| crystal | symmetry | case | functional | remark | result |
|---|---|---|---|---|---|
| Sc2SeS2 | Pm | - | r2SCAN+D3(BJ)-ATM | - | hole effective mass (harmonic mean over directions) 0.420 m₀; Γ-point frequency of the computational cell's topmost phonon branch 371.0 cm-1; E_mix (ref. Sc2Se3 and Sc2S3, both P21/m) 5.379 meV/atom |
| ordered Cd0.4Zn0.6S0.2Se0.8 | R3m | -4.5% biaxial strain in the (11-20) plane | DFT (PBEsol) | - | V/N 22.8 A^3/atom |
| AgLaO2 | P63/mmc | - | r2SCAN+D4 | - | low-frequency dielectric constant 28.5 |
| Fe6BGe2 | P-62m | - | hybrid DFT (HSE06) | doubtful: the cells may be in different spin or electronic states, so their differences needn't come from the stated change | magnetic moment 1.79 μB/atom |